BaBe13 [Fm-3c, #226] | DFT (PBEsol) | shear modulus: 98 GPa | tensile modulus: 218 GPa
Li6Ba8Mg2NF23 [Pmmn, #59] | DFT (r2SCAN) | shear modulus: 48 GPa | tensile modulus: 120 GPa
Mg7Pt23Au4 [Cmmm, #65] | DFT (r2SCAN) | cell volume per atom: 15 A^3/atom
Mn8Ga2Al7Sn [P4/nmm] | DFT (r2SCAN) | cell volume per atom: 15 A^3/atom